r2SCAN predicts that TaCrP (P-62m) has a mean atomic volume of 13 Å^3/atom.
r2SCAN gives Ti2Ge (P63/mmc) a volume scaling exponent of the magnetic moment of 4.81 and an inverse volume compressibility of 137 GPa.
r2SCAN predicts that CaRh2As2 (P4/nmm) has a spectral width of the hyperbolic regime of 0.00 eV and a mean ε2 over 800–2500 nm (interband only, no Drude term) of 36.
r²SCAN+U gives CsCeBr4 (Cmcm) a largest local spin moment inside an integration sphere of 1.00 μ_B.
r2SCAN gives Ca2Ir4InGe3 (P-4m2) a DOS(E_F) (with SOC) of 0.41 per eV per atom.
r2SCAN predicts that Zn6Ga5Al (C2/m) has a modulus of rigidity (G) of 24.4 GPa, a Young's modulus E of 65.9 GPa, a Poisson's ratio ν of 0.35, a mass per unit volume of 6.65 g cm⁻³, an inverse volume compressibility of 71.7 GPa and a universal elastic anisotropy (A_U) of 4.3.
r2SCAN predicts that PrCr4Al8 (I4/mmm) has an elastic tensor component C11 of 226 GPa, an elastic tensor component C12 of 28.6 GPa, an elastic tensor component C13 of 41.2 GPa, an elastic tensor component C33 of 182 GPa, an elastic tensor component C44 of 87.2 GPa and an elastic tensor component C66 of 70.7 GPa.
r2SCAN gives AgZnF3 (P4/mbm) a formation energy per atom of -2.0 eV atom⁻¹.
r2SCAN predicts that CaRhAu (Imma) has a DOS(E_F) (with SOC) of 0.68 per eV per atom.
r²SCAN+rVV10 predicts that NbOBr2 (niobium oxide dibromide) (C2) has a hole eff. mass (3° from c) of 4.9 mₑ, a hole mass 3° off the bc-plane normal of 6.0 mₑ and a b-axis hole effective mass of 32 mₑ.
r²SCAN+U predicts that K3CeCr2O8 (Cm) has a conduction-band density-of-states effective mass of 3.8 mₑ, an effective density of states for electrons at room temperature of 1.8e+20 per cm³, an energy difference from the first conduction band to the next with the same spin of 0.36 eV, an E_CBM(opposite spin) − E_CBM of 0.60 eV, a m_h of 7.6 mₑ and a hole density-of-states effective mass of 11 mₑ.
r²SCAN+rVV10 predicts that Fr2NaScCl6 (Fm-3m) has an average Bader volume of Fr of 40.1 Å^3, an average Bader volume of Na of 8.9 Å^3, an average Bader volume of Sc of 9.6 Å^3 and an average Bader volume of Cl of 31.6 Å^3.
r2SCAN predicts that Ba2Au3Zn4Bi (P-4m2) (remark: metallic, and in good metals electrons carry most of the heat) has a B/G ratio of 3.80, a longitudinal wave velocity of 2.98 km/s, a transverse speed of sound of 1.31 km/s, a mean sound speed of 1.48 km/s, a Debye temperature θ_D of 153 K and a glass limit of κ_lat of 0.38 W/(m K).
r2SCAN gives CrCoP2 (Pmn21) a Cr magnetic moment of 1.99 μ_B and a Co magnetic moment of 0.11 μ_B.
r2SCAN predicts that Nb2CoPt5 (Amm2) has a plasma frequency of 2.21 eV, a root-mean-square Fermi velocity of 2.71 ×10⁵ m/s, a resistivity–mean free path product (ρλ) of 30.6 ×10⁻¹⁶ Ω m², a smallest intraband plasma frequency of 1.82 eV, a highest plasma frequency ω_p in any direction of 2.68 eV and a ρλ product along the best axis of 21.4 ×10⁻¹⁶ Ω m².
r2SCAN gives Y3ScP4 (P2/c) an elastic tensor component C46 of 17.0 GPa.